DFT results

A recoil event initiated on the silicon sublattice of elemental silicon (Fd-3m) (PKA bonded to 4 Si, 144-atom supercell, T = 0 K, recoil about 3° off [-3-1-1] and 57° from the direction to a bonded neighbor, impact parameter 0.2 Å with the Si atom 4.5 Å ahead, single trajectory at a PKA energy of 22.6 eV) was studied in HSE06 on r2SCAN geometries (remark: not checked against measurements), where its trajectory's peak potential energy above that of the defect-free crystal equals 18.55 eV.
A recoil event initiated on the silicon sublattice of trisilicon tetranitride (structure: β-Si3N4, coordination: 4 N, cell: 182 atoms, temperature: 0 K, knock-on direction: approx. 3° off one of its bond axes heading toward that neighbor, angle from direction to a bonded neighbor: 3°, angle to c axis: 90°, impact parameter: 0.1 Å to N 1.7 Å ahead, recoil energy: 22.6 eV, one trajectory) was studied in PBEsol on r2SCAN geometries (remark: not checked against measurements), where its trajectory's peak potential energy above that of the defect-free crystal equals 15.45 eV.